La$_4$CoSn intermetallic (space group C2/m, monoclinic) / r2SCAN / lattice mismatch strain with the GaN(0001) substrate at the best simple match 10.8 %